Calculated properties

a collision-limit estimate on ωB97M-V//PBE0-D3(BJ) predicts that the gas-phase reaction SeMeF → SeMe + F (remark: not checked against measurements) has a log10 of the upper limit to the high-pressure-limit rate constant (s⁻¹) at 200 °C of -20.8, a log10 of the upper limit to the high-pressure-limit rate constant (s⁻¹) at 300 °C of -14.4 and a log10 of the upper limit to the high-pressure-limit rate constant (s⁻¹) at 400 °C of -9.8. CCSD(T)//ωB97X-D3(BJ) gives the gas-phase dissociation Me2NNH2 → NMe2 + NH2 (parent molecule: 1,1-dimethylhydrazine) (remark: not checked against measurements) a dissociation energy at 0 K of 2.58 eV. harmonic transition-state theory on RPBE//rev-vdW-DF2 predicts that PF2O* → PFO* + F* on Rh(211) has a log10 of the forward rate constant in s⁻¹ at 200 °C of 3.2, a log10 of the forward rate constant in s⁻¹ at 300 °C of 4.9, a log10 of the forward rate constant in s⁻¹ at 400 °C of 6.1 and a log10(k_rev/s⁻¹) at 300 °C, per site at unit coverages of 4.1. scalar-relativistic r²SCAN predicts that the K + V system (two neutral atoms in free space) (lowest electronic state found) has a HOMO energy at 0.2 Å of -7.67 eV, a HOMO energy at 0.25 Å of -5.40 eV, a HOMO energy at 0.3 Å of -5.17 eV, a HOMO energy at 0.35 Å of -3.73 eV, a HOMO energy at 0.4 Å of -3.98 eV and a HOMO energy at 0.45 Å of -5.45 eV. harmonic transition-state theory on RPBE//rev-vdW-DF2 predicts that the reaction Ir(chd)* → Ir* + chd* on Ir(211) (chd: 1,3-cyclohexadiene) (remark: the barrier may be far too high, as the path may not begin at the reactant's lowest pose; DFT didn't follow the whole path) has a log10 of the forward rate constant in s⁻¹ at 200 °C of 6.5, a log10 of the forward rate constant in s⁻¹ at 300 °C of 7.8, a log10 of the forward rate constant in s⁻¹ at 400 °C of 8.7 and a log10(k_rev/s⁻¹) at 300 °C, per site at unit coverages of 6.1. r²SCAN+rVV10 gives rutile TiO2 with 2 P for Ti and 2 N for O in 8 formula units (lowest arrangement found, stress-free, space group C2) (remark: not checked against measurements; the rutile cell is partly reconstructed) a CN_eff(P) of 3.9, a largest P displacement magnitude u_max from ideal positions of 0.85 Å, a largest O displacement magnitude u_max from ideal positions of 0.75 Å and a largest N displacement magnitude u_max from ideal positions of 0.48 Å. transition-state theory on ωB97M-V//r²SCAN+rVV10 predicts that the reaction O-H* + AlMe2(OiPr) → O-AlMe(OiPr)* + CH4 (AlMe2(OiPr) = isopropoxodimethylaluminium) at a full inhibitor layer of bis(dimethylamino)dimethylsilane (bound by SiMe2(NMe2)2 + H* → SiC4H12N* + C2H7N; 2.1 per nm²) on a-SiO2 (4.1 OH/nm²) (1.45 nm² cell, gas at 10 Pa) (remark: not checked against measurements; one patch of a glass that a learned potential made; the slab has a lower form; with estimated vibrations) has a decadic logarithm of the rate coefficient in s⁻¹ for reaction out of the adsorbed state at 250 °C of 1.5. GGA-PBEsol predicts that the band of the Hf-O stretch of OH bonded to Hf (3 modes per cell) on hydroxylated monoclinic HfO2(-111), with 2.3 terminal OH, 2.3 bridging OH and 2.3 H2O per nm² (1.3 nm² cell) has a mean internuclear distance r of the bonds taking part in the stretch of 2.103 Å.